Simulation summary

Compound, Symmetry, System, Theory, Remark, Result
ordered In0.75Ga0.25Te0.5Se0.25S0.25, Cm, +4.5% shear strain between [001] and [010], HSE06+D3(BJ), without LO-TO splitting, maximum zone-center phonon frequency (no LO-TO splitting) 296 cm⁻¹
Ta2WO8 (tantalum tungsten oxide), Cm, -, PBEsol, doubtful, d_min(W–first shell) 1.768 Å; d_max from W to its first coordination shell 2.107 Å
Sn2TaSb3O12, P1, -, PBEsol, -, polycrystalline longitudinal elastic wave velocity vl 5.248 km s⁻¹; polycrystalline transverse sound velocity 3.072 km s⁻¹; ΘD (elastic) 433.0 K
InGa2N2As, P3m1, +1.2% biaxial strain in the (10-10) plane, HISS, -, average volume per atom 16.1 Å³/atom
Mg5ZnS2Se2Te2, P1, -, PET-MAD-S 1.6 (machine-learned potential), -, average volume per atom 26.5 Å³/atom
ordered Ge0.5Si0.5S2, I-4, -, PET-MAD-S 1.6 (machine-learned potential), -, elastic constant C44 30.72 GPa; polycrystalline Poisson's ratio ν (Hill average) 0.225; polycrystalline longitudinal elastic wave velocity vl 4.375 km s⁻¹; polycrystalline transverse sound velocity 2.605 km s⁻¹; ΘD (elastic) 300.5 K
lithium niobite (LiNbO2), -, +3% uniaxial strain along [11-20], LDA, -, ΔE vs. the undeformed cell 10.10 meV atom⁻¹; tension-positive uniaxial stress 11.92 GPa
cristobalite-type PNO, I212121, -0.8% uniaxial strain along [100], r2SCAN, -, calculated minimum direct band gap 6.260 eV